Calculated properties

aqueous conversion of [Zr(C4H4O5)(H2O)5]²⁺ (capped trigonal prismatic, singlet, ligand bound by 1 alcohol O and 1 carboxyl O, protonated at carboxyl O) to [Zr(C4H4O5)(H2O)6]²⁺ (dodecahedral, singlet, ligand bound by 1 alcohol O and 1 carboxyl O, protonated at carboxyl O), balanced by liquid water; ligand, in any protonation state: L-malate by ωB97M-V/SMD//B3LYP-D4 with 12 explicit outer waters and a learned potential's vibrations (remark: not checked against measurements; unsure by about 10 kJ/mol) → ΔG° at 25 °C 8.0 kJ mol⁻¹
aqueous conversion of [Hg(NH2OH)(OH)(H2O)2]⁺ (distorted seesaw, singlet, ligand bound by 1 amine N, protonated at O on N) to [Hg(NH2OH)(OH)]⁺ (linear, singlet, ligand bound by 1 amine N, protonated at O on N), balanced by liquid water; ligand, in any protonation state: hydroxylamine by PBE0-D3(BJ)/SMD//B3LYP-D4 with no outer waters (remark: not checked against measurements) → ΔG° at 25 °C -10.9 kJ mol⁻¹
aqueous conversion of [Hg(NH2OH)2(H2O)3]²⁺ (distorted square pyramidal, singlet, ligand bound by 2 amine N, protonated at O on N ×2) to [Hg(NH2OH)2(H2O)2]²⁺ (seesaw, singlet, ligand bound by 2 amine N, protonated at O on N ×2), balanced by liquid water; ligand, in any protonation state: hydroxylamine by PBE0-D3(BJ)/SMD//B3LYP-D4 with no outer waters (remark: not checked against measurements) → ΔG° at 25 °C 3.6 kJ mol⁻¹
aqueous conversion of [CeF3(OH)(H2O)3] (capped trigonal prismatic, singlet) to [CeF3(OH)(H2O)2] (octahedral, singlet), H₂O(l) used to balance the equation by ωB97M-V/SMD//B3LYP-D4 with 12 explicit outer waters and a learned potential's vibrations (remark: not checked against measurements; unsure by about 10 kJ/mol) → ΔG° at 25 °C 35.0 kJ mol⁻¹
aqueous conversion of [Mg(C2H3O2)(OH)(H2O)4] (octahedral, singlet, ligand bound by 1 carboxyl O) to [Mg(C2H3O2)(OH)(H2O)2] (trigonal bipyramidal, singlet, ligand bound by 2 carboxyl O), balanced by liquid water; ligand, in any protonation state: acetate by r2SCAN-D4/SMD//B3LYP-D4 with no outer waters (remark: not checked against measurements) → ΔG° at 25 °C 9.7 kJ mol⁻¹
the aqueous conversion of [Fe(C2O4)2(H2O)2]²⁻ (octahedral, quintet, ligand bound by 4 carboxyl O) to [Fe(C2O4)2(H2O)]²⁻ (trigonal bipyramidal, quintet, ligand bound by 4 carboxyl O), balanced by liquid water; ligand, in any protonation state: oxalate by ωB97M-V/SMD//B3LYP-D4 with no outer waters (remark: not checked against measurements) → ΔG° at 25 °C 8.6 kJ mol⁻¹
the aqueous conversion of [Ba(C3H3O4)(H2O)8]⁺ (capped square antiprismatic, singlet, ligand bound by 1 carboxyl O, protonated at carboxyl O) to [Ba(C3H3O4)(H2O)7]⁺ (dodecahedral, singlet, ligand bound by 1 carboxyl O, protonated at carboxyl O), balanced by liquid water; ligand, in any protonation state: malonate by ωB97M-V/SMD//B3LYP-D4 with no outer waters (remark: not checked against measurements) → ΔG° at 25 °C -7.5 kJ mol⁻¹
aqueous conversion of [Pb(C6H6O7)(H2O)5] (distorted pentagonal pyramidal, singlet, ligand bound by 1 carboxyl O, protonated at alcohol O and carboxyl O) to [Pb(C6H6O7)(H2O)3] (square pyramidal, singlet, ligand bound by 1 alcohol OH and 1 carboxyl O, protonated at carboxyl O and coordinated alcohol O), balanced by liquid water; ligand, in any protonation state: citrate by ωB97M-V/SMD//B3LYP-D4 with no outer waters (remark: not checked against measurements) → ΔG° at 25 °C -9.7 kJ mol⁻¹
aqueous conversion of [Au(SO4)2(H2O)2]⁻ (square planar, singlet, ligand bound by 2 sulfuryl O) to [Au(HSO4)(SO4)(OH)(H2O)]⁻ (square planar, singlet, ligand bound by 2 sulfuryl O, protonated at sulfuryl O), balanced by liquid water; ligand, in any protonation state: sulfate by LC-ωPBE-D3(BJ)/SMD//B3LYP-D4 with no outer waters (remark: not checked against measurements) → ΔG° at 25 °C -1.3 kJ mol⁻¹
the aqueous conversion of [WO2(C4H3O5)(OH)]²⁻ (distorted octahedral, singlet, ligand bound by 1 alcohol O and 2 carboxyl O) to [WO2(C4H3O5)(OH)(H2O)]²⁻ (octahedral, singlet, ligand bound by 1 alcohol O and 1 carboxyl O), balanced by liquid water; ligand, in any protonation state: L-malate by PBE0-D3(BJ)/SMD//B3LYP-D4 with no outer waters (remark: not checked against measurements) → ΔG° at 25 °C 18.7 kJ mol⁻¹
aqueous conversion of [MnBr(H2O)5]⁺ (octahedral, sextet) to [MnBr(H2O)4]⁺ (trigonal bipyramidal, sextet), H₂O(l) used to balance the equation by LC-ωPBE-D3(BJ)/SMD//B3LYP-D4 with no outer waters (remark: not checked against measurements) → ΔG° at 25 °C 7.5 kJ mol⁻¹
aqueous conversion of [Ti(C2H8O7P2)(OH)2(H2O)2]²⁺ (octahedral, singlet, ligand bound by 2 phosphoryl O, protonated at alcohol O and phosphoryl O ×4) to [Ti(C2H7O7P2)(OH)(H2O)3]²⁺ (octahedral, singlet, ligand bound by 2 phosphoryl O, protonated at alcohol O and phosphoryl O ×3), balanced by liquid water; ligand, in any protonation state: 1-hydroxyethane-1,1-diphosphonate by ωB97M-V/SMD//B3LYP-D4 with no outer waters (remark: not checked against measurements) → ΔG° at 25 °C -9.1 kJ mol⁻¹
aqueous conversion of [Ti(C6H4O2)2(OH)(H2O)]⁻ (distorted octahedral, singlet, ligand bound by 4 phenolic O) to [Ti(C6H4O2)2(OH)]⁻ (square pyramidal, singlet, ligand bound by 4 phenolic O), balanced by liquid water; ligand, in any protonation state: catecholate by ωB97M-V/SMD//B3LYP-D4 with no outer waters (remark: not checked against measurements) → ΔG° at 25 °C 2.5 kJ mol⁻¹
aqueous conversion of [Mn(C2O4)2(H2O)2]²⁻ (distorted octahedral, sextet, ligand bound by 4 carboxyl O) to [Mn(C2O4)2(H2O)]²⁻ (trigonal bipyramidal, sextet, ligand bound by 4 carboxyl O), balanced by liquid water; ligand, in any protonation state: oxalate by LC-ωPBE-D3(BJ)/SMD//B3LYP-D4 with no outer waters (remark: not checked against measurements) → ΔG° at 25 °C -3.2 kJ mol⁻¹
the aqueous conversion of [Ga(C5H10NO2S)(H2O)4]²⁺ (octahedral, singlet, ligand bound by 1 amine N and 1 carboxyl O) to [Ga(C5H11NO2S)(OH)(H2O)4]²⁺ (octahedral, singlet, ligand bound by 1 carboxyl O, protonated at amine N), balanced by liquid water; ligand, in any protonation state: L-methioninate by r2SCAN-D4/SMD//B3LYP-D4 with no outer waters (remark: not checked against measurements) → ΔG° at 25 °C 6.3 kJ mol⁻¹
aqueous conversion of [Zn(C6H6NO6)(H2O)2]⁻ (distorted octahedral, singlet, ligand bound by 1 amine N and 3 carboxyl O) to [Zn(C6H6NO6)(H2O)3]⁻ (octahedral, singlet, ligand bound by 1 amine N and 2 carboxyl O), balanced by liquid water; ligand, in any protonation state: nitrilotriacetate by LC-ωPBE-D3(BJ)/SMD//B3LYP-D4 with no outer waters (remark: not checked against measurements) → ΔG° at 25 °C 30.0 kJ mol⁻¹